Crystal, Symmetry, System, Functional, Result
Cs2SnHgBr6, Fm-3m, "neutral tin self-interstitial (Sn_i), 40-atom cell", Hartree-Fock, largest spin moment on one atom 0.799 μB
Sc5SiTe5, P-1, -, DFT-HSE06, density of states within about 0.4 eV of the Fermi level 0.251 states/eV per atom
In5GaP4As2, P3m1, "neutral As interstitial, 36-atom cell", r2SCAN0, computed widest gap near the Fermi level 0.208 eV; computed gap between filled and empty levels 0.000 eV
LaAu2Ge2, I4/mmm, "silver incorporated on the gold sublattice (Ag_Au), 1 in 10", DFT-PBEsol, substitution energy 0.26 eV